Simulation summary

When a Pt interstitial (Pt_i) in wurtzite gallium mononitride (charge +3, spin 1/2, about C1 symmetry, nucleus: Pt with 6 N at 2.05 to 2.40 Å and 4 Ga at 2.40 to 2.71 Å, part of the defect and with the most spin) is calculated with DD-PBE0 on HSE06 geometries (remark: transition-metal guests' couplings missed their lab check; this charge is never the stable one; much of the isotropic part may be the PAW potential's error; the orbital term is left out, and may be large), the isotropic hyperfine interaction a_iso with platinum-195 is 182 MHz. We ran r²SCAN with semicore states on an O atom (bonded to 3 In and 1 Ga at 2.00 to 2.31 Å) in amorphous In-Ga-Zn oxide (In:Ga:Zn = 3:1:1) (defect-free, quenched sample 7) (remark: such values missed their lab check; a learned potential made the glass) and found that its nuclear quadrupole coupling constant C_Q of ¹⁷O is -2.00 MHz. When the reaction O-ZnMe* + H2O → O-Zn(OH)* + CH4 (co-reactant's ligand exchange; following O-H* + ZnMe2 → O-ZnMe* + CH4; the grafted Zn is bonded to one O and one OH of the surface) on hydroxylated wurtzite ZnO(0001) with 5.6 bridging OH/nm² (A = 1.08 nm² per surface cell) is calculated with ωB97M-V//r²SCAN+rVV10 (remark: not checked against measurements; the polar slab has an unscreened field), the adsorption energy prior to reaction, negative for binding is -1.10 eV, the E(separated products) − E(separated reactants) is -0.82 eV, the reaction energy from separated reactants to adsorbed products, before desorption is -0.97 eV and the desorption energy of the gaseous product is 0.15 eV. When bismuth at the aluminum position in alpha-Al2O3 (R-3c) (charge +1, spin 1/2, about C3 symmetry, nucleus: Al with 6 O at 1.84 to 2.01 Å, 2.93 Å from the atom with the most spin) is calculated with DFT-HSE06 (remark: the isotropic part lacks core polarization), the principal ²⁷Al hyperfine coupling of smallest magnitude is -2.66 MHz, the aluminum-27 A-tensor principal value ranked second by magnitude is -3.58 MHz and the principal ²⁷Al hyperfine coupling of largest magnitude is -3.58 MHz. We ran rev-vdW-DF2 on the band of the bend of OH bonded to Ga (mixed with the bend of OH bonded to Ga and In; bend of OH bonded to two Zn; one mode per cell) at the reacting site after the step O-AlCl2* + H2O → O-AlCl(OH)* + HCl (earlier: AlCl3 monomer binds at O-H and loses Cl as HCl) on amorphous InGaZnO4 with 6.9 OH per nm² (1.2 nm² cell) (remark: such values missed their lab check in r2SCAN+rVV10; one small patch, and a learned potential made the glass; the product may have lower forms) and found that its vibrational frequency in the harmonic approximation is 900 cm^-1. When layered hexagonal AlN co-doped with 8.33 cat% Zn and 8.33 cat% Zr, held flat (epitaxial constraint: wurtzite-phase (0001), biaxial strain -1%, single quasirandom configuration, Al40Zn4Zr4N48) is calculated with r²SCAN+rVV10, the N effective coordination number is 3.3 and the mean bond distance of N to its bonded neighbours is 1.827 angstrom. We ran HSE06 on r²SCAN geometries on an O atom (bonded to 2 In and 1 Ga; 2.55 Å from the defect) at an O vacancy holding one H (charge +1; as H on metal; the missing O was bonded to 1 In, 2 Ga and 1 Zn; nearest metals Ga at 2.0 Å, Zn at 2.1 Å, In at 2.3 Å, Ga at 2.4 Å and Ga at 3.4 Å) in amorphous phase of In-Ga-Zn-O with 2:3:1 cation stoichiometry (remark: such values missed their lab check; a learned potential made the glass; includes a lasting rearrangement of the glass) and found that its nuclear quadrupole coupling constant C_Q of ¹⁷O is 4.82 MHz. We ran LAK ΔSCF on r²SCAN geometries on an In atom (with a share of the trapped electrons; neighbours O at 2.09, 2.18, 2.19 and 2.33 Å; nearest metal Ga at 2.96 Å; 1.95 Å from the defect) at an O vacancy (charge 0; the missing O was bonded to 3 In and 1 Ga; nearest metals Ga at 1.8 Å, In at 2.0 Å, In at 2.0 Å, In at 2.8 Å and In at 3.6 Å) in In-Ga-O in the amorphous phase (In:Ga at. ratio 1:2) (remark: not checked against measurements; a learned potential made the glass) and found that its indium 3d core-level binding energy minus its mean value in the film without defects is -0.43 eV. When the product complex of the gas-phase reaction Hf(CH3O)(MeCp)2(CH3) + HOSiH2OSiH2OH → Hf(OSiH2OSiH2OH)(CH3O)(MeCp)(CH3) + MeCpH (singlet; path: direct proton transfer from the second OH; second reactant: a molecular model of a pair of neighbouring silanols; surface modeled: silica; MeCpH: 1-methylcyclopentadiene) is calculated with r²SCAN-D4//ωB97X-D3(BJ) (remark: not checked against measurements), the enthalpy minus the summed enthalpies of the isolated reactants, all at 298 K is -80.3 kJ mol⁻¹. When Mn solute at the Rh(111)∥bcc-Ta(110) CSL interface (one solute per 0.75 nm² of interface, lattice-matched at 6:5 surface cells with a 19.5° twist, mismatch strain of -0.4% and -2.4% taken up by Ta) is calculated with DFT-PBEsol (remark: the same calculation in r2SCAN missed its lab check; an idealized interface, with no sites tried inside the Ta; the conductor would break within itself first), the Rice-Wang embrittlement energy per solute atom, signed negative for embrittlers and positive for cohesion enhancers, solute ending up on the Rh fracture surface is 0.02 eV. We ran PBE0-D3(BJ)/SMD//B3LYP-D4 on the rupture of the Ti–O linkage of TiF3–OSi(OH)3 (a molecular model of titanium silicate) on reaction with HF in water (explicit solvation by 3 further H2O, 1 mol dm⁻³ etchant, mechanism in which the metal first coordinates the new ligand) (remark: this method missed its lab check; includes the metal's uptake of water; the metal may hold too few waters; forms with a further bridge, which can be much lower, were left out) and found that its reactant-complex free energy at 25 °C, referenced to the free reactants is -24.4 kJ mol⁻¹, its ΔG at 25 °C from the separated reactants to the first transition state (Ti–F bond formation with hydrogen transfer) is 0.1 kJ mol⁻¹, its Gibbs free energy of the first intermediate (bond intact, new non-water ligand on the metal) relative to the separated reactants at 25 °C is -29.5 kJ mol⁻¹, its ΔG(separated reactants → Int2) at 25 °C, with the bond still intact and a new ligand other than water on the metal is -38.3 kJ mol⁻¹, its Gibbs energy ΔG of the Ti–O bond-breaking transition state TS3 at 25 °C referenced to infinitely separated reactants is -5.4 kJ mol⁻¹ and its relative free energy of the product complex (PC) at 25 °C, with the sum of the isolated reactants set to zero is -35.2 kJ mol⁻¹. When I-doped wurtzite CdS (P6₃mc) with I on 1.39% of the S sites (2.8×10²⁰ cm⁻³) (periodic doping, neutral charge state, lattice vectors held at pristine r2SCAN+rVV10 values, SOC off) is calculated with LAK on r²SCAN geometries (remark: not checked against measurements), the root-mean-square matrix element for electron scattering by dopants, multiplied by the cell volume, at wavevector transfer 0.31 Å⁻¹ and 0.46 eV from the band edge is 130 eV Å³. We ran r²SCAN+rVV10 on a surface Y atom (bonded to 5 O, and to O of the adsorbate; 0.8 Å below the adsorbate-free surface's top heavy atom) beside reacted acetylacetone (enol) (split into C5H7O2 (on Y) and H (on O)) on Y2O3(111) (bixbyite, clean surface) (adsorbed at an areal density of 0.52/nm²) (remark: other products may be lower) and found that its shortest Y–O bond length is 2.20 angstrom, its length of the longest yttrium–oxygen bond is 2.41 angstrom and its bond length between surface Y and adsorbate O is 2.52 angstrom. We ran DD-PBE0 on r²SCAN+rVV10 geometries on Ti-site co-substituted CaTiO3 perovskite (1 Zn + 2 Ta, 8-f.u. cell) (minimum-energy configuration among those examined, symmetry P1, at zero applied stress) (remark: not checked against measurements) and found that its computed energy band gap is 3.40 eV. When Si3N4 (trisilicon tetranitride) (No. 159) (α-Si3N4-type, tension along [0001] under uniaxial stress) is calculated with DFT-r2SCAN, the ρv² of the slowest elastic wave at 22.5% elongation is 54.2 GPa. When H transfer from adsorbed CH3CH2OH to the surface, leaving adsorbed CH3CHOH, on Ir(111) already bearing 1.9 MeCp ligands per square nanometer (in-plane cell area 1.61 nm²) is calculated with r²SCAN+rVV10//rev-vdW-DF2 (remark: not checked against measurements), the reaction energy at infinite separation of the adsorbed species is -0.29 eV. We ran r²SCAN+rVV10 on Sn_3 on O-terminated TiN(111), O filling every site of the next N layer (non-reacted adsorption configuration) (remark: this method missed its lab check; an idealized termination) and found that its flat-lying to heaped or upright conversion energy is 1.07 eV. When an ordered monolayer of the phosphonic acid C11H25O3P (R-PO(OH)2 → RPO3H* + ½ H2, R = undecyl) on bare Rh(111) (3.22 molecules per nm², 1 per cell) is calculated with r²SCAN+rVV10 on rev-vdW-DF2 geometries (remark: this kind of calculation missed its lab check; such changes were mostly too negative), the work function shift ΔΦ on coating is -1.25 eV. When a surface N atom (bonded to 2 H and Al, and to Al of the adsorbate; accepting an H bond from N, donating 2 H bonds to N; 0.1 Å above the adsorbate-free surface's top heavy atom) beside intact adsorbed AlEt3 on AlN(0001), with NH2 on three in four of the top Al atoms and NH3 on the rest (coverage 1.00 per nm²) is calculated with PBEsol ΔSCF on r²SCAN+rVV10 geometries (remark: its lab check passed, but had no case like this; the slab has an unscreened polarization field; the slab's own field lowers the top's lines by roughly 0.55 eV against the substrate's), the N 1s binding energy (referenced to the vacuum level of the adsorbate-free surface, calibrated to one measured line) is 401.90 eV and the binding energy offset of the nitrogen 1s photoemission peak from the substrate's own peak is 1.06 eV. We ran ωB97M-V/SMD//B3LYP-D4 on aqueous SiH-CH2 at a corner of the cage Si4(CH2)6, whose other corners bear H (initial state, bond at the dash not yet attacked) and found that its WBI(Si–C_leaving) is 0.84, its partial charge on the central Si from IAO population analysis is 1.21 e, its intrinsic atomic orbital (IAO) charge of the departing carbon is -1.08 e, its HOMO level is -9.681 eV and its E_LUMO (possibly a diffuse state) is 0.779 eV. When diffusion of the pair of substitutional Si and a vacancy on Al sites along the Σ5 (310)[001] symmetric tilt grain boundary in CsCl-type RhAl is calculated with DFT-r2SCAN (remark: not checked against measurements), the E_seg relative to the same defect in bulk RhAl (negative = bound) is -0.67 eV. We ran DFT-HSE06 on Co substituting for Sn (Co_Sn) in tetragonal rutile tin(IV) oxide (charge -1, spin 2, about D2h symmetry, nucleus: Sn with 6 O at 2.05 to 2.09 Å, 3.68 Å from the atom with the most spin, mean of 4 alike) and found that its net unpaired spin inside the atomic Voronoi polyhedron is 0.002 electrons, its p-projected spin magnetization within the atom's PAW sphere is 0.001 electrons, its Nd↑ − Nd↓ in the atom's PAW sphere is 0.002 electrons and its Nf↑ − Nf↓ in the atom's PAW sphere is 0.001 electrons. We ran PBEsol on HSE06 geometries on Rh on Ti's site in rutile TiO2 (P42/mnm) (charge +2, spin 3/2, about C2 symmetry, nucleus: Rh with 6 O at 1.82 to 1.97 Å, part of the defect and with the most spin) (remark: transition-metal guests' couplings missed their lab check; the ground state is unsure; the orbital term is left out, and may be large) and found that its A_iso(¹⁰³Rh) is 20.0 MHz and its anisotropic ¹⁰³Rh hyperfine constant b (A∥ = a + 2b) is 0.76 MHz. We ran rev-vdW-DF2 on CHCCC on the Al/Ru-terminated (110) surface of RuAl (remark: this method missed its lab check) and found that its E_f (vs. CH4(g), H2(g)) is 5.51 eV. We ran TASK on r²SCAN geometries on GaN:Sc (P6₃mc) with [Sc] = 6.1×10²⁰ cm⁻³ (1.39% of Ga sites) (non-SOC calculation, ordered array of neutral impurities, host at its undoped r2SCAN lattice constants) (remark: the same calculation in HSE06 missed its lab check) and found that its computed doping-induced band gap change between the host-like band edges is 0.059 eV. When the Σ9 (221) symmetric tilt grain boundary about the [1-10] axis in CsCl-type NiAl with Co in place of Ni (areal solute density 1.35 atoms/nm²) is calculated with PBEsol + Landauer transport (remark: the same calculation in r2SCAN missed its lab check on pure metals' clean boundaries; a lower structure may exist; the solute hardly binds there; the solute's site lies off the boundary plane; what a magnetic solute adds depends strongly on the functional; the functionals differ on the solute's moment; may not be converged; its magnetic state is unsure), the solute-induced increase in specific grain boundary resistance is 0 fΩ m², the resistance-area product is 1.06 fΩ m², the mean electron reflectivity is 53.0 % and the conductance per area from the Landauer formula is 0.4997 ×10¹⁵ S/m². We ran r²SCAN on r²SCAN+rVV10 geometries on a surface Si atom (bonded to 3 Si, and to N of the adsorbate; 1.4 Å below the adsorbate-free surface's top heavy atom; one of 2 alike) beside reacted Zr(NMe2)4 (split into C4H12F2N2Zr (with F2 from the slab, with no bond to the surface) and 2 × C2H6N (on Si)) on F/Si(100)-(2×1) (1 ML, one F per dimer atom) (adsorbed at an areal density of 0.85/nm²) (remark: other products may be lower) and found that its Bader effective charge of silicon in the ground state is 0.90 e and its QTAIM charge of Si in the presence of the core hole, including the hole's charge is -0.32 e. We ran DFT-HSE06 on the Ti-H pair (Ti_Mg–H_i) in rock-salt magnesium monoxide (charge 0, spin 1/2, about Cs symmetry, nucleus: Mg with 1 H at 1.84 Å and 6 O at 2.09 to 2.26 Å, 2.87 Å from the atom with the most spin, mean of 2 alike) (remark: the isotropic part lacks core polarization) and found that its ²⁵Mg isotropic hyperfine coupling constant is 0.63 MHz and its axial component b of the ²⁵Mg hyperfine tensor (A∥ = A_iso + 2b) is -0.24 MHz. When the band of the symmetric C-H stretch of CH3 bonded to Si (3 modes per cell) at the reacting site before the step O-SiMe3* + Si2Cl6 → O-Si(SiCl3)Cl2* + SiMe3Cl (earlier: SiMe3(NMe2) binds at O-H and loses NMe2 as HNMe2; SiCl3 = trichlorosilyl) on hydroxylated α-cristobalite SiO2(101) (single silanols, 4.9 OH/nm²) (in-plane cell area of 1.6 nm²) is calculated with rev-vdW-DF2 (remark: not checked against measurements), the IR intensity per cell with the field normal to the surface is 2.5 km/mol. When the gas-phase protolysis Si(CH3)3(N(CH3)2) + CH3CH2OH → Si(CH3)2(N(CH3)2)(OCH2CH3) + CH4 is calculated with ωB97M-V//ωB97X-D3(BJ), the Eckart κ(T) for the highest transition state at T = 100 °C is 1.8, the Eckart κ(T) for the highest transition state at T = 200 °C is 1.4, the Eckart κ(T) for the highest transition state at T = 300 °C is 1.3 and the Eckart κ(T) for the highest transition state at T = 400 °C is 1.2. We ran harmonic transition-state theory on optB88-vdW//rev-vdW-DF2 on the splitting of surface-bound SiI3 into surface-bound SiI2 and one iodine adatom on the molybdenum/silicon-terminated (110) face of tetragonal MoSi2 (remark: the same calculation in rev-vdW-DF2 missed its lab check on barriers) and found that its base-10 logarithm of the forward reaction rate constant in s⁻¹ at 200 °C is 10.1, its base-10 logarithm of the forward reaction rate constant in s⁻¹ at 300 °C is 10.6, its base-10 logarithm of the forward reaction rate constant in s⁻¹ at 400 °C is 11.0 and its log10 of the site-normalized backward rate constant in s⁻¹ at unit coverages, 300 °C is 7.9. When the ligand transfer F* + Al(CH3)3 → CH3* + AlF(CH3)2, which hands CH3 to a top In atom (originally bonded to 3 O and 3 F; already with 2 CH3 in place of as many F; already 2.7 Å from its original site) on fluorinated (111) surface of cubic bixbyite In2O3, 3.4 F atoms/nm² (surface area of 1.78 nm² per cell) is calculated with RPBE//r²SCAN+rVV10 (remark: r2SCAN+rVV10 missed its lab check on barriers; a higher saddle may lie on the way), the ETS − E_separated reactants is -0.20 eV.